Simulation summary

When an Al atom (bonded to 3 H and N, and to 3 Cu of the surface) of intact adsorbed AlH3(NEtMe2) on clean (111) surface of copper (surface coverage 1.14 nm⁻²) is calculated with r2SCAN+rVV10 (remark: at best metastable, as a reacted form is lower), the shortest bond length Al-H is 1.59 Å, the longest bond length Al-H is 1.78 Å, the bond length Al-N is 2.07 Å, the shortest bond length Al-Cu (to the surface) is 2.46 Å, the longest bond length Al-Cu (to the surface) is 2.76 Å and the height above the adsorbate-free surface's top heavy atom is 2.1 Å.